When ScThI6 (space group P-31m, #162) is calculated with r²SCAN+rVV10, the Sc spin moment magnitude (with SOC) is 0.45 Bohr magnetons.